First-principles data

1. TiFeIrGa (F-43m, #216): r2SCAN calculated band gap Eg 0.1 eV
2. La2Ru3Ge5 (Ibam, #72): r2SCAN plasma energy 1.49 eV, RMS Fermi velocity 3.19 ×10⁵ m/s, bulk resistivity × electron mean free path 77.8 ×10⁻¹⁶ Ω m², min. plasma freq. 1.01 eV, maximum Drude plasma frequency 1.89 eV, ρ0λ along the best axis 54.4 ×10⁻¹⁶ Ω m²